First-principles data

With HSE06 hybrid DFT, we obtain for ZnFeTi(PO4)3 (R3c) an electronic permittivity of 3.29, a refractive index of 1.81, a birefringence of 0.000, a reflectance below the gap of 0.084 and an electronic polarisability of 22.4 Å³ per formula unit.
With r2SCAN meta-GGA, we obtain for CoSrSi (#129) a resistivity at 300 K (a) of 20 μΩ cm and a resistivity at 300 K (c) of 15 μΩ cm.